Simulation summary

Compound  Space group  System  Method  Remark  Result
FePTe3  C2/m, no. 12  freestanding sheet, 2L  rev-vdW-DF2  doubtful  mean distance to the nearest neighbour 2.477 Å; height between the outermost atoms 9.272 Å; mean spacing of the layers 6.233 Å
Ag4Al  R-3m, no. 166  (10-11) slab, 10.0 Å thick layer  DFT (r2SCAN)  -  mean distance to the nearest neighbour 2.751 Å; distance between the film's outermost nuclei 9.141 Å; shortest distance between two atoms 2.665 Å
AuPd  R-3m, no. 166  (11-20) slab, 7.2 Å thick layer  DFT (PBE)  -  mean distance to the nearest neighbour 2.774 Å; distance between the film's outermost nuclei 5.676 Å; shortest distance between two atoms 2.727 Å
K2Au3  Immm  (100) surface, 7.3 Å film  DFT (PBEsol)  -  mean distance to the nearest neighbour 2.942 Å; distance between the film's outermost nuclei 5.478 Å; shortest distance between two atoms 2.638 Å
O4TiV  Pmn2_1, no. 31  (100) slab, 3.7 Å thick layer  DFT (PBEsol)  -  mean distance to the nearest neighbour 1.768 Å; distance between the film's outermost nuclei 2.346 Å; shortest distance between two atoms 1.746 Å
α-Mg3Bi2  P-3m1  (11-20) surface, 7.1 Å film  DFT (PBE)  -  mean distance to the nearest neighbour 2.958 Å; distance between the film's outermost nuclei 5.186 Å; shortest distance between two atoms 2.925 Å
Al9NbTa2  C2/m, no. 12  (100) slab, 4.2 Å thick layer  DFT (LDA)  -  mean distance to the nearest neighbour 2.667 Å; distance between the film's outermost nuclei 2.941 Å; shortest distance between two atoms 2.614 Å
GaInSe2  P3m1, no. 156  freestanding sheet, 4L  PBE+D3(BJ)  -  mean distance to the nearest neighbour 2.572 Å; height between the outermost atoms 29.57 Å; mean spacing of the layers 8.110 Å
Cu2LaSn2  P4/nmm, no. 129  (100) slab, 8.9 Å thick layer  DFT (PBEsol)  -  mean distance to the nearest neighbour 2.685 Å; distance between the film's outermost nuclei 7.372 Å; shortest distance between two atoms 2.540 Å
body-centered cubic molybdenum  -  (111) slab, 6.3 Å thick layer  DFT (PBEsol)  -  mean distance to the nearest neighbour 2.595 Å; distance between the film's outermost nuclei 5.019 Å; shortest distance between two atoms 2.509 Å
CrSi2Ti  Imm2, no. 44  (100) slab, 7.4 Å thick layer  DFT (PBEsol)  doubtful  mean distance to the nearest neighbour 2.424 Å; distance between the film's outermost nuclei 5.960 Å; shortest distance between two atoms 2.357 Å
MnNi3  -  (111) surface slab, roughly 8 Å in thickness, outermost Ni sites occupied by Pd  DFT (PBEsol)  -  mean distance to the nearest neighbour 2.468 Å; height between the outermost atoms 6.495 Å; distance from a replaced site to the nearest atom of the rest of the film 2.488 Å